FeMnLa3Sb3O14 in R-3m, #166
functional: r²SCAN
formation energy: -2.5 eV per atom

Ta2FeTeS5 in Cm, #8
functional: MGGAC
density of states within about 0.2 eV of the Fermi level: 0.144 states/eV per atom
spin polarisation near the Fermi level: -24.25 %
largest spin moment on one atom: 2.460 μB